1. α-cristobalite SiO2(101) terminated by 4.9 non-geminal single silanol groups per nm², reaction O-AlEt2* + NH3 → O-AlEt(NH2)* + C2H6 (co-reactant's ligand exchange; following O-H* + AlEt3 → O-AlEt2* + C2H6; the grafted Al is bonded to one O and one OH of the surface), 1.63 nm² cell: rev-vdW-DF2//r2SCAN+rVV10 (remark: r2SCAN+rVV10 missed its lab check on barriers) barrier height referenced to the adsorbed state 0.76 eV, apparent barrier referenced to separated reactants -0.23 eV, E_b,rev referenced to the adsorbed products 0.60 eV
2. hydrogen-covered silicon (110) surface, neutral As atom on Si's site, 1.25 nm² cell: HSE06-D3(BJ)//r2SCAN+rVV10 (remark: r2SCAN+rVV10 missed its lab check; its electronic state is in doubt) segregation energy from the 6th layer to the outermost layer, negative when segregation is favoured 0.43 eV, 6th-to-2nd-layer segregation energy, negative when segregation is favoured 0.12 eV, 6th-to-3rd-layer segregation energy, negative when segregation is favoured 0.04 eV, energy of the atom in the fourth layer relative to the sixth layer 0.00 eV, segregation energy from the sixth atomic layer to the top atomic layer, with that site's H gone to the gas as ½ H2 (negative if favourable) -0.96 eV
3. gaseous Rh(PH3), name: (phosphine)rhodium: binary-encounter-Bethe (BEB) theory on Hartree-Fock orbitals with an ωB97M-V threshold (remark: not checked against measurements; Hartree-Fock's electronic state may differ from DFT's) k_iz (Maxwellian, T_e = 2 eV) 9.3e-16 m³/s, k_iz (Maxwellian, T_e = 3 eV) 5.1e-15 m³/s, k_iz (Maxwellian, T_e = 5 eV) 2.4e-14 m³/s, k_iz (Maxwellian, T_e = 10 eV) 1e-13 m³/s
4. structurally distorted (100)-oriented cubic TaN with a bare surface, Si atom (in SiH3; bonded to 3 H, and to 2 Ta of the surface; one of 2 alike) of reacted Si2H6 (split into 2 × SiH3 (on Ta)), coverage 0.65 per nm²: r2SCAN+rVV10 (remark: the thin slab distorts; the surface is metastable, as it has a lower form; other products may be lower) smallest bonded Si–H distance 1.49 angstrom, maximum bond distance r_max(Si–H) 1.63 angstrom, length of the shortest bond from silicon to surface tantalum 2.60 angstrom, largest Si(adsorbate)–Ta(surface) bond distance 2.91 angstrom, height along the surface normal, measured from the adsorbate-free slab's topmost heavy atom 1.8 angstrom
5. In-Ga-Zn oxide (amorphous, 3:1:1 metal atomic ratio), Ga atom (bonded to 4 O; 3.08 Å from the defect) at an O vacancy (charge +2; the missing O was bonded to 2 In and 1 Zn; nearest metals In at 2.6 Å, In at 2.6 Å, Zn at 2.9 Å, Ga at 3.1 Å and In at 3.5 Å): DFT-r2SCAN (remark: not checked against measurements; a learned potential made the glass; includes a lasting rearrangement of the glass; without the cell's charged background, about 0.2 eV higher per unit of positive charge; with the core hole its sign may differ) initial-state Ga 1s core-level binding energy shift relative to the Ga average in the defect-free film -0.01 eV, change in the atom's initial-state Ga 1s binding energy on introducing the defect 0.03 eV
6. zinc-blende-type GaN alloyed with Sr and Zr at cation fractions of 16.7% and 16.7%, respectively, stress-free, one quasi-random Ga32Sr8Zr8N48 cell: r2SCAN+rVV10 V/N_cation 26.55 Å3
7. porous OSG (SiCOH) network of composition Si27C18O45H54 with three Si atoms for every two methyl groups, reaction Si-O + HF → Si-F + H-O of one molecule with one Si-O bond, at one 1.62 Å bond picked as typical, with the attacked Si bonded to 3 O and 1 C, and the leaving O to 2 Si at an angle of 141° to the bond, with the molecule beside it, before it reacts: r2SCAN+rVV10 (remark: the glass is a bond-switching model) Si–O distance (attacked atom to leaving atom) 1.65 angstrom, distance between the attacked Si and the F of the molecule 3.56 angstrom, separation of the migrating hydrogen from the molecule-derived fluorine 0.95 angstrom, interatomic distance between the departing O and the migrating H 1.68 angstrom
8. step in which adsorbed IrCl3 and adsorbed H react to give adsorbed IrCl2 and adsorbed HCl on Ir(111): RPBE//rev-vdW-DF2 (remark: only an estimate, as no saddle converged) reaction barrier referenced to the separately adsorbed reactants 0.90 eV
9. the coincidence interface of Mo(110) with bcc Ta(110), matched at 9:8 surface cells, rotated by 19.5°, Ta strained by 1.1% and 1.1%: DFT-r2SCAN (remark: not checked against measurements; an idealized interface; a lower structure may exist; an atom of the conductor has entered the other material) work of separation for cleavage within the Mo, with its interfacial layer left attached 6.02 J m-2
10. layered hexagonal (held flat) GaN with Y on 33.3% of the cation sites, clamped to the wurtzite phase's (0001) plane at +1% biaxial strain, one quasi-random Ga32Y16N48 cell: DFT-r2SCAN (remark: not checked against measurements) energy relative to the wurtzite film 288.9 meV per formula unit
11. m-HfO2 (010) slab in vacuum (P21/c, 6 cation layers), with 1 × (3 O replaced by 2 N) on each face per 26 Å² cell: r2SCAN+rVV10 (remark: not checked against measurements; the k-mesh can miss a band edge) average ionization potential of the two surfaces 7.40 eV, electron affinity referenced to the mean vacuum level of the two surfaces 4.55 eV, calculated bandgap (counting any surface states) 2.85 eV
12. CaTiO3 in its perovskite form, (001) film at +2% biaxial strain, space group Pmn21, pseudocubic axes a ≤ b: DFT (LDA) (remark: not checked against measurements) unit-cell dimension a 3.842 angstrom, lattice constant b 3.842 angstrom, c 3.715 angstrom, V_cell/Z 54.85 Å3, average cation–anion–cation bond angle between linked octahedra 153.3 °
13. interstitially B-doped Σ9 (114)[1-10] symmetric tilt GB of bcc Mo, one B atom per 0.21 nm² of boundary, pulled along its normal at 0 K with the lateral lattice held, 36-site bicrystal 4.5 Å across at its narrowest with boundaries 14 Å apart: RPBE (remark: not checked against measurements; usually a few % past an instability) theoretical tensile strength (peak normal stress) 36.3 GPa
14. In-Ga-Zn oxide (amorphous, 3:2:1 metal atomic ratio), O vacancy holding one H (charge 0; as H on metal; the missing O was bonded to 1 In, 1 Ga and 1 Zn; nearest metals Ga at 1.9 Å, In at 2.0 Å, Zn at 2.3 Å, In at 2.8 Å and Ga at 3.0 Å): HSE06 on r2SCAN geometries (remark: not checked against measurements; a learned potential made the glass; it may ionize in a larger cell; this form is never the stable one in HSE06) rms EPR linewidth ΔB_rms (whole pattern, In, Ga and H hyperfine structure) 519.7 mT, residual In, Ga and H hyperfine-induced ESR width without the dominant nucleus (SD of the full spectrum about its centre) 88.0 mT, PR_spin (fraction of cell, ≈170 atoms) 0.033
15. HCl on the fully Si–OH terminated Si(111) surface, coverage 0.87 per nm², intact: RPA+rSE@PBEsol//r2SCAN+rVV10 (remark: not checked against measurements; partly dissociated, with a bond stretched by over 18%; an idealized termination) adsorbate binding energy E_b (more negative = stronger binding) -0.40 eV
16. hexagonal Li-Pt compound Li2Pt (P6/mmm): DFT-r2SCAN (remark: not checked against measurements; the lattice has imaginary phonons at 295 K in one or more functionals) specific Sharvin conductance, (0001) plane 0.872 ×10¹⁵ S/m², specific Sharvin conductance, (10-10) plane 0.326 ×10¹⁵ S/m², specific Sharvin conductance, (11-20) plane 0.317 ×10¹⁵ S/m², specific Sharvin conductance, (10-11) plane 0.725 ×10¹⁵ S/m², ballistic conductance per area, mean over all planes 0.563 ×10¹⁵ S/m²
17. hexagonal VSi2 (vanadium disilicide) (P6222), vanadium interstitial: RPBE + defect scattering theory (remark: not checked against measurements; only the initial slope, as a whole at.% may add far less; a host atom left its site as it relaxed) orientationally averaged specific residual resistivity (dilute limit) 71.8 μΩ cm per at.%
18. Ti2AlC MAX phase (P63/mmc): DFT-r2SCAN (remark: not checked against measurements) specific Sharvin conductance, (0001) plane 0.182 ×10¹⁵ S/m², specific Sharvin conductance, (10-10) plane 0.542 ×10¹⁵ S/m², specific Sharvin conductance, (11-20) plane 0.520 ×10¹⁵ S/m², specific Sharvin conductance, (10-11) plane 0.538 ×10¹⁵ S/m², ballistic conductance per area, mean over all planes 0.453 ×10¹⁵ S/m²
19. Ta(OMe)5 adsorbed on hydroxylated α-Al2O3(0001), with 15.3 bridging OH per nm², coverage 0.73 per nm², intact: RPBE-D3//r2SCAN+rVV10 (remark: not checked against measurements; counts from the monomer, though the vapour can be largely dimers) adsorbate binding energy E_b (more negative = stronger binding) -1.64 eV
20. amorphous InGaZnO4 with a low mass density of 4.75 g cm⁻³, O atom (bonded to 2 In and 1 Zn; 1.80 Å from the defect) at interstitial H (charge -1; as a hydroxyl; nearest metals Ga at 2.5 Å, Zn at 2.7 Å, In at 2.8 Å, In at 3.1 Å and In at 3.1 Å): HSE06 on r2SCAN geometries (remark: such values missed their lab check; a learned potential made the glass; metals trap two of the electrons, and in HSE06 such forms are almost never as stable as charge +1; includes a lasting rearrangement of the glass) ¹⁷O quadrupolar coupling constant C_Q 4.12 MHz
21. gas-phase dissociative ionization e⁻ + Mn(MeCp)(CO) → Mn(MeCp)⁺ + CO + 2 e⁻: r2SCAN-D4//ωB97X-D3(BJ) (remark: not checked against measurements) 0 K thermochemical threshold energy 7.84 eV
22. C interstitial at the asymmetric 64° (8 -9 1 12)/(3 2 -5 -18) grain boundary in hcp Ru, site ranked 32 of 106 from the most stable by a learned potential, 0.8 solute atoms per nm²: DFT-r2SCAN d_min(C-Ru) 1.94 angstrom, Bader charge of the C solute -0.79 e, atomic volume of the C solute (Voronoi) 9.3 Å3
23. gas-phase ligand-exchange reaction RuCl4 + SiH3N(CH3)2 → Ru(N(CH3)2)Cl3 + SiH3Cl: transition-state theory with Eckart tunneling on PBE0-D3(BJ)//ωB97X-D3(BJ) (ωB97X-V for some structures) (remark: not checked against measurements; a ground state's spin is unsure; overstated, as the saddle lies below the reactants) log10(k_∞/cm³ molecule⁻¹ s⁻¹) at 100 °C -11.5, log10(k_∞/cm³ molecule⁻¹ s⁻¹) at 200 °C -12.4, log10(k_∞/cm³ molecule⁻¹ s⁻¹) at 300 °C -12.9, log10(k_∞/cm³ molecule⁻¹ s⁻¹) at 400 °C -13.3
24. HfF4 (amorphous), reaction HfI* + F* + SiI4(g) → HfI2* + SiFI3(g) at a top Hf atom (originally bonded to 6 F), 1.39 nm² cell: HSE06-D3(BJ)//r2SCAN+rVV10 (remark: not checked against measurements; one site of one small amorphous model) ligand-uptake reaction energy -0.13 eV
25. W(110) (clean surface), reaction HfCl4 → HfCl3* + Cl* at a full inhibitor layer of trimethoxy(propyl)silane (bound by Si(nPr)(OMe)3 → SiC5H13O2* + CH2O* + ½ H2; 2.0 per nm²), less one molecule per cell,, 1.48 nm² cell: r2SCAN+rVV10 (remark: the reference layer relaxed to a lower form) reacting Hf-Cl distance at the transition state 3.45 angstrom, reacting Cl-W distance at the transition state 2.51 angstrom
26. the aqueous equilibrium [Ti(OH)4(H2O)2] + C2H8O7P2 ⇌ [TiO(C2H6O7P2)(H2O)3] + 2 H2O, ligand, in any protonation state: 1-hydroxyethane-1,1-diphosphonate: r2SCAN-D4/SMD//B3LYP-D4 with no outer waters (remark: not checked against measurements, and ωB97M-V/SMD's mean absolute error on binding constants is 8.1 log units) log10 equilibrium constant (25 °C) 15.3
27. bare Si(100) in the p(2×2) buckled-dimer reconstruction relative to OH-terminated amorphous SiO2 (4.1 groups/nm²), initial uptake of AsH3 with no inhibitor, precursor at 10 Pa: transition-state theory on rev-vdW-DF2//r2SCAN+rVV10 (no better than guessing on published processes) (remark: this method missed its lab check on sticking probabilities; first steps on ideal surfaces, not a film's selectivity; one patch of a glass that a learned potential made; the limits are for a further step that takes 1 s or no time; the slab has a lower form; this approach missed its lab check on selectivity) lower-bound log10 uptake selectivity (rate on bare Si over rate on SiO2) at 400 °C 14.4, lower-bound log10 uptake selectivity (rate on bare Si over rate on SiO2) at 500 °C 10.8, lower-bound log10 uptake selectivity (rate on bare Si over rate on SiO2) at 600 °C 8.1, upper limit at 400 °C of log10(uptake rate on bare Si / uptake rate on SiO2) 18.9, upper limit at 500 °C of log10(uptake rate on bare Si / uptake rate on SiO2) 16.7, upper limit at 600 °C of log10(uptake rate on bare Si / uptake rate on SiO2) 14.9
28. beta-silicon nitride, Cd_Si center, net spin 1 μB at charge +1 and 2 μB at charge 0: r2SCAN + one-dimensional multiphonon theory with HSE06 coupling (remark: the spin is unsure; a lower electronic state was found; one vibration describes it poorly; the carrier changes its orbital on the way; one charge would lose its carrier to a band; other routes probably dominate; such values missed their lab check badly, and real capture can be far faster) σ_n (direct multiphonon, 300 K, q = +1) 3.5e-20 cm²
29. a free-standing (101) film of 8 cation layers cut from polar orthorhombic (Pca21) ZrO2, polar axis c, with 3 HF taken up on each face per 37 Å² cell: r2SCAN+rVV10 (remark: not checked against measurements; it may have no barrier to the lower form; sensitive to the arrangement of H; only metastable; the k-mesh can miss a band edge) ionization energy at the positive polar face 5.33 eV, ionization potential (IP) of the negative polar face 7.54 eV, EA of the positively polarized surface 1.90 eV, electron affinity χ of the negatively poled surface 4.11 eV, calculated bandgap (counting any surface states) 3.43 eV
30. Si-rich a-SiN:H with 13 at.% H (Si52N56H16 model), reaction Si-N + H2O → Si-OH + H-N of one molecule with one Si-N bond, at one 1.75 Å bond picked as typical, with the attacked Si bonded to 1 H and 3 N, and the leaving N to 3 Si at angles of 108° and 125° to the bond: transition-state theory on r2SCAN+rVV10 (remark: not checked against measurements; the glass is a bond-switching model; other bonds change too; the attacked bond doesn't fully break; no tunnelling or back reaction) common logarithm of the preexponential factor A in s⁻¹ (T = 900 °C, zero-point contribution included) 13.4
31. bare Al(111) slab, surface Al atom (bonded to 9 Al, and to Cl of the adsorbate; 0.3 Å above the adsorbate-free surface's top heavy atom) beside intact adsorbed AlMe2Cl, coverage 0.91 per nm²: PBEsol ΔSCF on r2SCAN+rVV10 geometries (remark: its lab check passed, but had no case like this) binding energy E_b of the aluminum 2p3/2 level with respect to the Fermi energy after calibration to one experimental line 73.13 eV, Al 2p3/2 BE shift from the substrate signal 0.48 eV
32. gaseous TiCl3(NMe2)⁺, doublet, cation of: trichloro(dimethylamido)titanium: ωB97X-D3(BJ) stockholder (Hirshfeld) charge on Ti 0.53 e, partial charge per Cl atom (Hirshfeld) -0.02 e, NMe₂ fragment Hirshfeld charge 0.53 e, Hirshfeld spin population ρ_spin(Ti) 0.02, integrated spin density on each Cl atom (Hirshfeld partitioning) 0.02, Hirshfeld spin population on the dimethylamido ligand 0.93